An O atom (bonded to 4 In; 3.06 Å from the defect) (the lower in shift of 2 such) at an O vacancy holding two H (charge 0; as two H on metals; the missing O was bonded to 4 In; nearest metals In at 2.1 Å, In at 2.4 Å, In at 2.7 Å, In at 2.8 Å and In at 3.5 Å) in In2O3 in the amorphous state was studied in r2SCAN meta-GGA (remark: not checked against measurements; a learned potential made the glass; includes a lasting rearrangement of the glass; with the core hole its sign may differ), where its initial-state ΔBE(O 1s) vs. the O mean in the defect-free film equals 0.68 eV and its O 1s binding energy shift without final-state effects, relative to the same atom in the absence of the defect equals -0.01 eV.